DFT results

[rev-vdW-DF2//r2SCAN+rVV10] amorphous SiO2 with 4.1 OH/nm², GeH4 adsorbed, slab cell with a surface area of 1.45 nm² (remark: not checked against measurements; one patch of a glass that a learned potential made; the reference surface relaxed to a lower form; the slab has a lower form): energy of molecular adsorption, with negative values meaning bound = -0.29 eV